Simulation summary

YCuS2 (space group Pnma), (100) surface, ending in S over Y, from the bulk band edges / r2SCAN meta-GGA / electron affinity 3.69 eV
Ag$_2$SnTeS$_2$ (space group Cmc2$_1$), (100)-oriented surface, Ag-terminated, with S beneath / r2SCAN+rVV10 / surface energy 0.33 J/m2